Computed values

r2SCAN+rVV10 predicts that one adsorbed Al atom on the bare (100) surface of TiN has a minimum adatom–N distance in the ground-state adsorption geometry of 1.91 Å, a h_ad at the global-minimum site (zero at the clean surface's outermost atom) of 1.85 Å, a Bader partial charge at the energetically preferred site of 0.41 e and an absolute Hirshfeld spin moment of the adatom at its most stable site of 0.00 μB. HSE06 on r2SCAN+rVV10 geometries gives a 4-layer stack of BN in Ab Bc Ca Ab stacking (bottom-up stacking notation, uppercase anions) (remark: not checked against measurements) a computed bandgap of 5.42 eV. ωB97M-V/SMD//B3LYP-D4 with no outer waters gives the aqueous conversion of [NbOF2(OH)3]²⁻ (octahedral, singlet) to [NbO2F2(OH)]²⁻ (trigonal bipyramidal, singlet) (balanced with H2O(l)) (remark: not checked against measurements) a standard Gibbs energy change at 25 °C of 10.8 kJ mol⁻¹. RPBE on r2SCAN geometries predicts that Ag impurity in WSi₂ (space group I4/mmm) (element-rich limits at μ_i = μ_i(pure element) or where a vacancy formation energy reaches zero, other compounds neglected) (remark: the same calculation in r2SCAN missed its lab check; may not be converged with the cell's size; this route is in doubt) has an equilibrium activation energy Q for diffusion via W vacancies in the W-rich limit, measured from its lowest-energy site of 10.68 eV, an activation energy for Si-vacancy-mediated diffusion at equilibrium under W-rich conditions, referenced to the most stable site of 2.19 eV, an activation energy for W-vacancy-mediated diffusion at equilibrium under Si-rich conditions, referenced to the most stable site of 8.40 eV and an equilibrium activation energy Q for diffusion via Si vacancies in the Si-rich limit, measured from its lowest-energy site of 2.64 eV.